Computed values

Compound, Space group, Case, Functional, Remark, Result, observed
Ga2BP3, "P3m1, trigonal", -, PET-OMAD-S (machine-learned potential), -, lowest optical phonon at the zone centre (negative if imaginary) 73.52 cm⁻¹, -
TiBr3, -, "two-dimensional structure, under an in-plane biaxial strain of -1.5%", MS2, "doubtful: the run may have ended in a false, metastable or unconverged electronic or spin state", work function 5.07 eV, -
CuPt-ordered In2PAs, -, -, GFN1-xTB (tight binding), -, bulk modulus 60 GPa, -
Ba2PbSnO6, Fm-3m, -, r²SCAN, -, volume 15.0 Å³/atom, -
4H-ZnS, P63mc, +1.6% biaxial strain in the (10-10) plane, PBE+D4, -, mean electron mass 0.18 m_e, unstrained ZnS (hexagonal (C6v)): electron mass = 0.28 m_e (single crystal)
WS2, -, two-dimensional structure, PBE0@PBE, -, ionization energy 6.30 eV, -
LaKNBr, "R3m, rhombohedral", (11-20)-plane biaxial strain: +1.6%, rVV10, -, calculated smallest direct gap 2.443 eV, -
NbTiN2, "R-3m, rhombohedral", -, GGA-PBE, -, volume 10.2 Å³/atom, -